Computed values

compound	symmetry	system	theory	remark	result
zinc-blende-phase GaN alloyed with As on 2.08% of the anion sublattice	-	fully relaxed Ga$_{48}$N$_{47}$As supercell	DFT (PBEsol)	not checked against measurements	relative energy (wurtzite phase = 0) 8.9 meV per formula unit
amorphous In-Ga-Zn oxide (In:Ga:Zn = 5:1:3)	-	Zn atom (bonded to 4 O; 3.77 Å from the defect) at interstitial H (charge -1; as H on metal; nearest metals In at 2.0 Å, In at 2.0 Å, Zn at 2.6 Å, Zn at 3.0 Å and Ga at 3.2 Å)	LAK on r²SCAN geometries	such values missed their lab check; a learned potential made the glass; usually not the lowest form at this charge	⁶⁷Zn quadrupole coupling C_Q (eQV_zz/h) -14.9 MHz
corundum (Al$_2$O$_3$)	-	nearest-neighbor $\mathrm{Zn_{Al}}$–$\mathrm{Zr_{Al}}$ pair, charge +1, spin 1/2, about C1 symmetry, nucleus: Zr with 6 O at 1.96 to 2.19 Å, part of the defect, 4.28 Å from the atom with the most spin	hybrid DFT (HSE06)	the isotropic part is numerically unsure by about 3 MHz; the isotropic part lacks core polarization	⁹¹Zr isotropic hyperfine coupling constant 0.15 MHz
Sr-doped tetragonal (P42/nmc) HfO$_2$ with Sr on 6.25% of cation sites and compensating vacancies on 3.12% of O sites	-	epitaxial constraint: polar phase (001), biaxial strain 0%, orientation of lowest energy for this phase, 1 SQS, Hf$_{30}$Sr$_2$O$_{62}$	HSE06 on r²SCAN+rVV10 geometries	not checked against measurements; the tetragonal cell is distorted, and is tetragonal only on average	HOMO energy relative to the polar Pca2_1 film, anion-aligned 0.04 eV; ΔE$_C$ relative to the polar Pca21 film (aligned at the anions) 0.66 eV
gas-phase adduct of SiH$_3$N(CH$_3$)$_2$ with CH$_3$C(O)OH preceding protonolysis to SiH$_3$OC(CH$_3$)(O) and HN(CH$_3$)$_2$	-	spin-zero state	ωB97X-D3(BJ)	-	entropy difference ΔS vs. free reactants (298 K, 1 bar) -162.8 J/(mol K); sum of Hirshfeld atomic charges Σq over the fragment from reactant 1 0.10 e
gaseous SbH(iPr)2	-	name: hydridodiisopropylantimony	ωB97M-V without VV10//ωB97X-D3(BJ)	not checked against measurements	static electronic polarizability (α$_{xx}$ + α$_{yy}$ + α$_{zz}$)/3 18.2 Å^3
the gas-phase protolysis Pt(MeCp)(CH3)F2 + HF → Pt(MeCp)F3 + CH4	-	-	PW6B95-D3(BJ)//ωB97X-D3(BJ)	the same calculation in ωB97M-V missed its lab check on transition metals' reaction enthalpies	reaction enthalpy ΔH$_r$ (298 K) 49.9 kJ mol⁻¹
adsorbate-free RuAl(110)	-	ordered monolayer of the carboxylic acid C19H38O2 (R-COOH → RCOO* + ½ H2, R = octadecyl), molecules packed at 3.99 per nm², 1 to a cell	optB88-vdW on rev-vdW-DF2 geometries	not checked against measurements; r2SCAN+rVV10's magnetism here may be an artefact; noisy by about 0.05 eV	bare-surface work function Φ$_0$ 4.91 eV
dissociation of adsorbed HCOOH into CHOH* and O* on Ru(0001) bearing 1.3 2,3-dimethyl-1,3-butadiene per nm²	-	1.59 nm² cell, dmbd: 2,3-dimethylbutadiene	optB88-vdW//rev-vdW-DF2	the same calculation in rev-vdW-DF2 missed its lab check on clean surfaces' barriers; any barrier to entering the layer is left out	TS energy vs. gas-phase reactant -0.25 eV
the gas-phase protolysis Ir(acac)3 + CH3OH → Ir(CH3O)(acac)2 + Hacac	-	Hacac: acetylacetone (enol), acac: acetylacetonate	transition-state theory with Eckart tunneling on PW6B95-D3(BJ)//ωB97X-D3(BJ)	the same calculation in ωB97M-V missed its lab check on rates; in ωB97M-V at 300 °C it's limited by the products' separation, so only an upper bound	log10 k at 100 °C (high-pressure limit, k in cm³ molecule⁻¹ s⁻¹) -30.2; log10 k at 200 °C (high-pressure limit, k in cm³ molecule⁻¹ s⁻¹) -25.2; log10 k at 300 °C (high-pressure limit, k in cm³ molecule⁻¹ s⁻¹) -22.3; log10 k at 400 °C (high-pressure limit, k in cm³ molecule⁻¹ s⁻¹) -20.8
gaseous MoO2Et	-	name: ethyldioxomolybdenum	G0W0@ωB97X-D3(BJ)//ωB97X-D3(BJ)	not checked against measurements	ionization energy of occupied level 13, counted from the highest, degenerate levels grouped 17.0 eV; ionization energy of occupied level 14, counted from the highest, degenerate levels grouped 21.3 eV; ionization energy of occupied level 15, counted from the highest, degenerate levels grouped 25.6 eV; ionization energy of occupied level 16, counted from the highest, degenerate levels grouped 27.0 eV; ionization energy of occupied level 17, counted from the highest, degenerate levels grouped 27.7 eV
Mo	Im-3m	I trapped at a vacancy, vacancies in equilibrium, under 1 bar of I2, if no compound forms	r²SCAN+rVV10 on rescaled r²SCAN geometries	not checked against measurements	log10 of the equilibrium concentration of dissolved I in atoms per host atom at 100 °C -49.9; log10 of the equilibrium concentration of dissolved I in atoms per host atom at 400 °C -29.8; log10 of the equilibrium concentration of dissolved I in atoms per host atom at 800 °C -20.5
interstitial H in the near-interface region of a pseudomorphic In$_{0.5}$Ga$_{0.5}$As/InP(001) heterostructure	-	8.9 Å into In$_{0.5}$Ga$_{0.5}$As from interface 1, bonded to 1 As in charge state +1 and to 1 Ga in charge state -1	HISS	one site in one model; one charge is only metastable; the same calculation in HSE06 missed its lab check	defect transition level (+1/0) above E$_V$ of In$_{0.5}$Ga$_{0.5}$As 1.27 eV; defect transition level (+1/-1) above E$_V$ of In$_{0.5}$Ga$_{0.5}$As 0.96 eV
(2×1)-reconstructed Si(100) surface with each dimer atom capped by a single H	-	band of the rock of CH3 bonded to C (mixed with the skeletal bend at C bonded to two C and O; 8 modes per cell) at the reacting site after the step Si-H* + Ir(acac)3 → Si-Ir(acac)2* + Hacac, simulation cell of 1.2 nm²	r²SCAN+rVV10	the product may have lower forms	proportion of the band due to the named motion 68 %
SiTi	Pnma, orthorhombic	$\mathrm{Sc_{Ti}}$ defect, element-rich limits at μ$_i$ = μ$_i$(pure element) or where a vacancy formation energy reaches zero, other compounds neglected	DFT (r2SCAN)	not checked against measurements	solution energy of Sc under Ti-rich conditions, relative to bulk Sc 0.21 eV; solution energy of Sc under Si-rich conditions, relative to bulk Sc -1.40 eV
a Ga vacancy near the interface of Al2O3 on As-terminated In0.5Ga0.5As(001)	-	5.4 Å into the In0.5Ga0.5As from interface 2, the lower As-terminated (001) face of In0.5Ga0.5As against Al2O3, at a site bonded to 4 As	hybrid DFT (HSE06)	one site in one model; one charge is only metastable; this method missed its lab check	defect transition level (-2/-3) above E$_V$ of In$_{0.5}$Ga$_{0.5}$As 0.64 eV; E$_C$ − E$_t$ (-2/-3, In$_{0.5}$Ga$_{0.5}$As) -0.12 eV; Fermi level above the amorphous Al$_2$O$_3$ VBM at which charge states -2 and -3 have equal formation energy 4.22 eV; trap depth below the conduction band of amorphous Al$_2$O$_3$, -2/-3 transition 1.22 eV
solid Fe(C11H23ClGeN2)(CO)4 (C11H23ClGeN2 has SMILES CC(C)[N]1C(C(C)(C)C)=[N+](C(C)C)[Ge-]1[Cl])	-	8-formula-unit primitive cell of the Pbca molecular solid	rev-vdW-DF2	-	calculated density 1.531 g/cm3; shortest unit-cell edge 11.326 Å; second-shortest cell length 13.428 Å; largest lattice constant 26.206 Å
GaN	-	nearest-neighbor $\mathrm{Ca_{Ga}}$–$\mathrm{Fe_{Ga}}$ pair, charge 0, spin 2, about Cs symmetry, nucleus: Fe with 4 N at 1.82 to 1.95 Å, part of the defect and with the most spin	hybrid DFT (HSE06)	transition-metal guests' couplings missed their lab check; the orbital term is left out, and may be large	isotropic hyperfine constant a of iron-57 -14.0 MHz; anisotropic ⁵⁷Fe hyperfine coupling constant b (A∥ = a + 2b) -1.48 MHz
insertion reaction SnCl$_2$ + SiF$_2$ → Sn(SiClF$_2$)Cl in the gas phase	-	-	ωB97X-D3(BJ)	-	change in entropy from reactants to products at 298 K and 1 bar -155.1 J/(mol K); ΣZPE(products) − ΣZPE(reactants) 7.3 kJ mol⁻¹
Sc-doped orthorhombic Pbcn HfO$_2$ with 6.25% of cation sites doped and charge-compensating O vacancies on 1.56% of O sites	-	epitaxial constraint: polar phase (001), biaxial strain 0%, orientation of lowest energy for this phase, 1 SQS, Hf$_{30}$Sc$_2$O$_{63}$	HSE06 on r²SCAN+rVV10 geometries	not checked against measurements	ΔE vs. polar Pca21 film 27.0 meV per formula unit
β-Si$_3$N$_4$(0001) with surface densities of 6.0 nm⁻² for NH$_2$ and 6.0 nm⁻² for NH	-	band of the twist of NH2 bonded to Hf and Si (mixed with the wag of NH2 bonded to Hf and Si; the higher in wavenumber of 2 such; one mode per cell) at the reacting site after the step N-HfCl(NH2)2* + NH3 → N-Hf(NH2)3* + HCl (earlier: HfCl4 binds at N-H and loses Cl as HCl, then NH3 replaces the grafted group's Cl with NH2, releasing HCl (twice)), simulation cell of 1.5 nm²	rev-vdW-DF2	such values missed their lab check in r2SCAN+rVV10; the product may have lower forms	harm. freq. 1011 cm⁻¹
sphalerite (SZn)	-	$\mathrm{Si_{Zn}}$ defect	hybrid DFT (HSE06)	-	highest stable defect charge state 2 e; minimum stable charge q$_{min}$ 0.00 e
layer-doped Pca21 ZrO$_2$ (Al cation fraction 6.25%, adjacent cation planes parallel to the ab plane filled in succession, charge compensated by vacancies on 1.56% of the O sublattice)	-	unstressed Zr$_{30}$Al$_2$O$_{63}$ supercell, single-domain, long axis labelled 1, positive 3 along the polarization relative to the fluorite parent phase	DFT (LDA)	not checked against measurements	second-order elastic constant C11 360 GPa; second-order elastic constant C22 385 GPa; second-order elastic constant C33 382 GPa; second-order elastic constant C23 133 GPa; second-order elastic constant C13 119 GPa; second-order elastic constant C12 147 GPa
N$_2$TaTi	I4$_1$/amd, tetragonal	H bound to the Ta vacancy	PBEsol on rescaled r²SCAN geometries	not checked against measurements; the real crystal is probably full of vacancies, unlike this ideal one; the lone vacancy reconstructs, with one Ti atom moved from its own site to a site of Ta	log₁₀(N$_{vac}$/N$_{host}$) for a trapped H fraction of 0.5 at T = 100 °C -22.8; log₁₀(N$_{vac}$/N$_{host}$) for a trapped H fraction of 0.5 at T = 400 °C -12.9; log₁₀(N$_{vac}$/N$_{host}$) for a trapped H fraction of 0.5 at T = 800 °C -8.3
hydroxylated anatase TiO2(001), with 4.7 terminal OH per nm²	-	B atom (bonded to 3 F, and to O of the surface) of intact adsorbed BF3, coverage 0.78 per nm²	r²SCAN on r²SCAN+rVV10 geometries	the real surface's full reconstruction is left out	ground-state partial charge on B from Bader analysis 2.46 e; Bader charge of B with the core hole (hole charge included) 2.33 e; adsorbate Bader electron gain in the core-hole state (overstates charge transfer) 0.41
gas-phase formation of IrH$_3$F$_3$ and SiH$_3$F from IrH$_2$F$_4$ and SiH$_4$ via ligand exchange	-	-	PBE0-D3(BJ)//ωB97X-D3(BJ)	not checked against measurements; a species has a lower, rearranged form; strong spin-orbit coupling is left out; a species is a high-lying quartet, not what would really form	reaction enthalpy ΔH$_r$ (298 K) -56.8 kJ mol⁻¹
hafnon (HfO$_4$Si)	-	nearest-neighbor $\mathrm{Ti_{Hf}}$–$\mathrm{V_{Si}}$ pair, charge -3, spin 1/2, about Cs symmetry, nucleus: O with 2 Hf at 1.92 to 1.97 Å, 2.6 Å from the atom with the most spin	PBEsol on HSE06 geometries	-	isotropic ¹⁷O hyperfine constant A$_{iso}$ -13.2 MHz; axial component of the ¹⁷O hyperfine tensor, (A∥ − A$_{iso}$)/2 -7.99 MHz; eQV_zz/h at the ¹⁷O nucleus 1.62 MHz; net spin within the atom's Voronoi cell 0.050 electrons
ScAl	Pm-3m	Zr on Sc's site, rich limits set by the pure elements or spontaneous vacancies, ignoring other compounds	optB86b-vdW on r²SCAN geometries	not checked against measurements	solution energy of Zr under Sc-rich conditions, relative to bulk Zr 0.28 eV; solution energy of Zr under Al-rich conditions, relative to bulk Zr -0.67 eV
H-terminated Si$_{0.5}$Ge$_{0.5}$(100)-(2×1) (one H per dimer atom)	-	band of the Si-H stretch of SiH bonded to three Ge (one mode per cell) at the reacting site before the step Si-H* + Hf(NEtMe)4 → Si-Hf(NEtMe)3* + HNEtMe, simulation cell of 1.2 nm²	rev-vdW-DF2	one random arrangement of the alloy	mean length of the bonds involved in the stretch 1.505 Å
fluorinated m-ZrO$_2$($\bar{1}$11) with 18.0 F/nm²	-	reaction Zr* + 4 F* + 3 Htfac(g) → Zr vacancy + ZrF(tfac)3(g) + 3 HF(g) (tfac = trifluoroacetylacetonate) at a top Zr atom (originally bonded to 6 F; already out on the surface, 6.4 Å from its lattice site), rebuilt surface geometry, in-plane cell area 1.33 nm²	ωB97M-V//r²SCAN+rVV10	r2SCAN+rVV10 missed its lab check on which materials etch; the surface has many rebuilt forms, and lower ones may exist; the surface is metastable, as it has a lower form	overall reaction energy per removed atom 1.97 eV
reaction Hf(N(CH3)2)CpN* → HfCpN* + N(CH3)2* on Hf/N-terminated HfN(100)	-	-	optB88-vdW//rev-vdW-DF2	this method puts whole depositions too far uphill	surface reaction energy ΔE, each adsorbate in its own cell 0.89 eV
solid Zr2(acac)2(OiPr)6	-	molecular solid, P$\bar{1}$, 1 f.u. per primitive cell	r²SCAN-D4//rev-vdW-DF2	the same calculation in rev-vdW-DF2 missed its lab check on differences between like compounds; melting and decomposition are ignored; this method overstates metal-organics' vapor pressures, on average over tenfold; the volume may be wrong, to judge by measurements	log10 vapour pressure (Pa) at 25 °C -2.3; log10 vapour pressure (Pa) at 100 °C 2.7